Within hybrid DFT (HSE06), an H at an O vacancy site in amorphous In Mg oxide with In and Mg in the atomic ratio 5:1 (mean over sites) (remark: a learned potential made the glass; not checked against measurements; in r2SCAN it would probably ionise first at some sites) is found to have a minimum single-hop migration barrier of H among metal sites, q = +1 of 1.22 eV. Within DD-PBE0, an O vacancy with two H inside, in amorphous InGaO (cation ratio In:Ga = 1:2) (mean over sites) (remark: a learned potential made the glass; not checked against measurements; only 4 of 8 sites gave a value; a larger cell would probably lower r2SCAN's barrier at some sites) is found to have a lowest single-step barrier from two metal-bound H atoms to one metal-bound H and a hydroxyl in charge state 0 of 1.06 eV and a H₂ formation barrier from two metal-bound H (lowest single hop, charge state 0) of 1.71 eV. Within HISS, Cl interstitial in amorphous Ga-Zn-O (Ga:Zn = 5:1) (mean over sites) (remark: a learned potential made the glass; not checked against measurements; a lower hop is often missed; one hop doesn't show how mobile it is) is found to have a lowest Cl hopping barrier, q = -1 of 1.35 eV. Within DFT (r2SCAN), an H at an O vacancy site in amorphous In Sn oxide with In and Sn in the atomic ratio 1:1 (mean over sites) (remark: a learned potential made the glass; not checked against measurements) is found to have a lowest single-hop barrier from metal-bound H to hydroxyl, charge state +1 of 0.79 eV.